Compound  Symmetry  Theory  Theoretical bandgap energy [eV]
WTaCN  R3m  DFT (LDA)  0.0